Calculated properties

At the r²SCAN with independent particles and HSE06's gap level, hexagonal K5 Li1 Sb2 (space group P63/mmc) (gap: HSE06, wavelength: 589, thickness: 50) shows a polarization-dependent absorption edge shift of 0.02 eV, a linear absorption coefficient at a wavelength of 589 nm of 10.05 per μm, a photovoltaic efficiency limit for an absorber thickness of 50 nm of 12.6 % and an ion-clamped dielectric constant within the independent-particle approximation (IPA) of 6.08. According to r²SCAN with independent particles and rev-vdW-DF2's gap, orthorhombic Ga1 I1 Te1 (space group Pna21) (gap: own, wavelength: 589, thickness: 500) has a polarization-dependent absorption edge shift of 0.13 eV, a linear absorption coefficient at a wavelength of 589 nm of 14.34 per μm, a photovoltaic efficiency limit for an absorber thickness of 500 nm of 27.7 % and an ion-clamped dielectric constant within the independent-particle approximation (IPA) of 8.00. According to r²SCAN with independent particles and HSE06's gap, MgB2O4 (space group C2/c) (gap: HSE06, wavelength: 157, thickness: 500) has a polarization-dependent absorption edge shift of 0.55 eV, a linear absorption coefficient at a wavelength of 157 nm of 0.00 per μm, an ion-clamped dielectric constant within the independent-particle approximation (IPA) of 2.77 and an Abbe number of 108.1. At the r²SCAN+D4 with independent particles and HSE06's gap level, orthorhombic Br1 Sb1 Se1 (space group Pnma) shows a polarization-dependent absorption edge shift of 0.22 eV. According to r²SCAN+rVV10 with independent particles and HSE06's gap, SbAs3S6 (space group Pc) (gap: HSE06, wavelength: 589, thickness: 500) has a polarization-dependent absorption edge shift of 0.12 eV, a linear absorption coefficient at a wavelength of 589 nm of 0.00 per μm, a photovoltaic efficiency limit for an absorber thickness of 500 nm of 8.6 % and an ion-clamped dielectric constant within the independent-particle approximation (IPA) of 6.88. At the r²SCAN with independent particles and HSE06's gap level, monoclinic Cl1 Ge1 I1 (space group P21/m) (gap: HSE06, wavelength: 589, thickness: 500) shows a polarization-dependent absorption edge shift of 1.30 eV, a photovoltaic efficiency limit for an absorber thickness of 500 nm of 30.6 % and an ion-clamped dielectric constant within the independent-particle approximation (IPA) of 5.14. At the r²SCAN+D4 with independent particles and HSE06's gap level, WO2Cl2 (space group Imm2) shows a polarization-dependent absorption edge shift of 0.60 eV. At the r²SCAN+rVV10 with independent particles and HSE06's gap level, orthorhombic Ge3 Os1 Ru1 (space group Pbcn) (gap: HSE06, wavelength: 589, thickness: 500) shows a polarization-dependent absorption edge shift of 0.13 eV, a linear absorption coefficient at a wavelength of 589 nm of 42.38 per μm, a photovoltaic efficiency limit for an absorber thickness of 500 nm of 20.8 % and an ion-clamped dielectric constant within the independent-particle approximation (IPA) of 19.58.